Computed values

PET-OMat-S+D3(BJ) (machine-learned potential) predicts that HfTiS4 (P-3m1) (+2% biaxial strain in the (0001) plane, other dimensions held) has an E_strain of 7.997 meV per atom and an average in-plane stress (tensile positive) of 3.171 GPa.
non-SCC DFTB (tight binding) gives α-cristobalite SiO2 (P41212) (+1% uniaxial strain along [110]) an E_strain of 0.264 meV per atom and a tension-positive uniaxial stress of 0.625 GPa.
DFT-LDA gives Br4Cd3Cl2 (P-1) (ε_biax = -2.4% in the (100) plane) an E_strain of 6.519 meV per atom and an average in-plane stress (tensile positive) of -1.698 GPa.
SevenNet-l3i5 (machine-learned potential) predicts that H2KLiO2 (Pm) (ε_biax = -2% in the (100) plane) has an E_strain of 1.473 meV per atom and an average in-plane stress (tensile positive) of -0.934 GPa.
Stillinger-Weber (force field) gives a freestanding sheet of MoSTe (+2% uniaxial strain along the shortest lattice vector, other dimensions fixed) an E_strain of 3.165 meV per atom and a σ2D (uniaxial, tensile positive) of 1.517 N/m.
DFT (PBE) gives ZnSiN2 (R3m) (+0.8% biaxial strain in the (0001) plane) an E_strain of 1.403 meV per atom and an average in-plane stress (tensile positive) of 3.012 GPa.
PET-OMat-S (machine-learned potential) predicts that Pb2HfSnO6 (Pmm2) (+1% biaxial strain in the (010) plane) has an E_strain of 2.085 meV per atom and an average in-plane stress (tensile positive) of 2.236 GPa.
MS2 gives antifluorite dilithium sulfide (ε_biax = -2% in the (001) plane) an E_strain of 4.600 meV per atom and an average in-plane stress (tensile positive) of -2.178 GPa.
PET-OMat-S+D3(BJ) (machine-learned potential) gives Cd2IP (R3m) (ε_biax = -1.5% in the (0001) plane) an E_strain of 4.258 meV per atom and an average in-plane stress (tensile positive) of -1.488 GPa.
optB88-vdW predicts that a freestanding sheet of platinum ditelluride (ε_biax = +4% in plane) has an E_strain of 36.62 meV per atom and a mean normal membrane stress (tension positive) of 2.915 N/m.
MACE-MPA-0 (machine-learned potential) gives CuTa (C2/m) (ε_biax = +2% in the (010) plane) an E_strain of 6.780 meV per atom and an average in-plane stress (tensile positive) of 3.416 GPa.
MACE-MPA-0 (machine-learned potential) predicts that HfN2Ti (P-6m2) (ε_biax = -1% in the (11-20) plane) has an E_strain of 3.892 meV per atom and an average in-plane stress (tensile positive) of -5.979 GPa.